Calculated properties

Q: What does GGA-PBEsol give for K2Sb2STe3 (P1, #1)?
A: The directional harmonic mean hole mass ⟨1/mh*⟩⁻¹ is 0.345 m0.

Task: estimate the HSE result for Sr3V2O8 (R-3m, #166) (remark: doubtful).
Answer: directional harmonic mean hole mass ⟨1/mh*⟩⁻¹ 2.068 m0

Q: What does r²SCAN+D3(BJ)-ATM give for a sheet of W2Se3Te (P2/m, #10) (thickness 1 layer)?
A: The directional harmonic mean hole mass ⟨1/mh*⟩⁻¹ is 0.440 m0.

Task: estimate the GGA-PBEsol result for Cd2Mg3ZnO6 (Cm) (remark: doubtful).
Answer: directional harmonic mean hole mass ⟨1/mh*⟩⁻¹ 0.865 m0

Task: estimate the DFT-LDA result for Na2TiF6 (P-31m) (remark: doubtful).
Answer: directional harmonic mean hole mass ⟨1/mh*⟩⁻¹ 2.357 m0

Task: estimate the GGA-PBEsol result for ScBiO4 (P2/c, #13) (remark: doubtful).
Answer: directional harmonic mean hole mass ⟨1/mh*⟩⁻¹ 2.211 m0

Task: estimate the GGA-PBEsol result for K2SCl4Br2 (I4/m, #87).
Answer: directional harmonic mean hole mass ⟨1/mh*⟩⁻¹ 1.379 m0, Voigt–Reuss–Hill shear modulus 6.65 GPa, aggregate Young's modulus Y (VRH) 17.44 GPa, single-crystal elastic constant C11 26.89 GPa and single-crystal elastic constant C12 7.16 GPa

Task: estimate the GGA-PBEsol result for Ga3AlSb4 (Amm2, #38) (remark: doubtful: the gap is so narrow that the bands may be inverted).
Answer: directional harmonic mean hole mass ⟨1/mh*⟩⁻¹ 0.048 m0

Q: What does GGA-PBEsol give for CoTeBr (R3m, #160)?
A: The directional harmonic mean hole mass ⟨1/mh*⟩⁻¹ is 3.272 m0.

Task: estimate the DFT-LDA result for ZrS2Br2 (C2/m).
Answer: directional harmonic mean hole mass ⟨1/mh*⟩⁻¹ 2.816 m0

Task: estimate the TASK result for AuBS2 (P2_1, #4).
Answer: directional harmonic mean hole mass ⟨1/mh*⟩⁻¹ 0.668 m0

Task: estimate the AM05 result for BaAlGaSe4 (Ama2, #40).
Answer: directional harmonic mean hole mass ⟨1/mh*⟩⁻¹ 0.677 m0

Q: What does WC give for Ca3PClIBr (Pmmm, #47)?
A: The directional harmonic mean hole mass ⟨1/mh*⟩⁻¹ is 0.365 m0.

Task: estimate the r²SCAN result for BiGaO3 (R-3, #148).
Answer: directional harmonic mean hole mass ⟨1/mh*⟩⁻¹ 1.777 m0

Q: What does r²SCAN give for Li2Al2SeS3 (C2, #5) (remark: doubtful)?
A: The directional harmonic mean hole mass ⟨1/mh*⟩⁻¹ is 0.772 m0.

Task: estimate the r²SCAN+rVV10 result for a sheet of Bi2SSe2 (R3m, #160) (3 layers thick).
Answer: directional harmonic mean hole mass ⟨1/mh*⟩⁻¹ 6.075 m0

Q: What does r²SCAN+rVV10 give for MgLu2TiO6 (P2_1/c, #14)?
A: The directional harmonic mean hole mass ⟨1/mh*⟩⁻¹ is 1.353 m0.

Task: estimate the DFT-LDA result for BaSrTiSnO6 (F-43m, #216) (remark: doubtful).
Answer: directional harmonic mean hole mass ⟨1/mh*⟩⁻¹ 1.080 m0

Task: estimate the BEEF-vdW result for spinel ZnGa2O4.
Answer: directional harmonic mean hole mass ⟨1/mh*⟩⁻¹ 1.697 m0

Task: estimate the GGA-PBEsol result for Cs2CdGeSO3 (P1) (remark: doubtful).
Answer: directional harmonic mean hole mass ⟨1/mh*⟩⁻¹ 2.594 m0

Task: estimate the r²SCAN result for ilmenite-type MgGeO3.
Answer: directional harmonic mean hole mass ⟨1/mh*⟩⁻¹ 1.935 m0

Task: estimate the MGGAC result for BiAs2SbSe2Te4 (Pm, #6).
Answer: directional harmonic mean hole mass ⟨1/mh*⟩⁻¹ 0.383 m0

Q: What does r²SCAN+SOC give for CuBSSe (Cc, #9)?
A: The directional harmonic mean hole mass ⟨1/mh*⟩⁻¹ is 0.424 m0.

Task: estimate the GGA-PBEsol result for Ba3Sr3Bi2SbCl3 (Cm, #8).
Answer: directional harmonic mean hole mass ⟨1/mh*⟩⁻¹ 0.419 m0, Voigt–Reuss–Hill shear modulus 9.81 GPa, aggregate Young's modulus Y (VRH) 25.45 GPa, Γ-point frequency of the computational cell's topmost phonon branch 130.6 1/cm, ΔE_mix vs. R3m BaSrSbCl and R3m BaSrBiCl -0.070 meV/atom and ν (Hill average) 0.297